DFT results

Crystal; Space group; System; Theory; Remark; Result
wurtzite ZnO; P63mc; Au on Zn's site, with the pure elements as reservoirs; r2SCAN with HSE06 band edges; not checked against measurements; "defect formation energy E^f for a mid-gap Fermi level 5.05 eV; equilibrium charge state for a mid-gap Fermi level 0.00 e"
ZnInGaO4; R3m; Y substituting for Zn (Y_Zn), atoms exchanged with reservoirs of the pure elements; HSE06; "a hybrid suits this metal reservoir poorly; not checked against measurements"; "defect formation energy E^f for a mid-gap Fermi level -5.45 eV; equilibrium charge state for a mid-gap Fermi level 1 e; formation energy in the +1 charge state with the Fermi level at the valence band maximum -6.97 eV"